{"compound": "m-ZrO₂(001) surface hydroxylated with 7.5 bridge-bonded OH per nm²", "system": "reaction O-H* + HfCl4 → O-HfCl3* + HCl (first ligand exchange), surface supercell of 1.07 nm²", "method": "r2SCAN+rVV10", "remark": "this method missed its lab check on barriers; a higher saddle may lie on the way; a lower path may exist; the saddle covers only a later part of the step; the saddle covers only part of the step", "reverse reaction barrier relative to the adsorbed product state [eV]": 0.60}
{"compound": "amorphous In-Ga-Zn oxide (In:Ga:Zn = 3:2:1)", "system": "O atom (bonded to 4 In; 3.77 Å from the defect) at interstitial H (charge -1; as a hydroxyl; nearest metals In at 2.5 Å, In at 2.6 Å, Ga at 2.6 Å, In at 2.6 Å and In at 2.8 Å)", "method": "HSE06 on r2SCAN geometries", "remark": "such values missed their lab check; a learned potential made the glass; it may ionize in a larger cell; metals trap two of the electrons, and in HSE06 such forms are almost never as stable as charge +1", "¹⁷O NMR quadrupolar coupling parameter C_Q [MHz]": 1.94}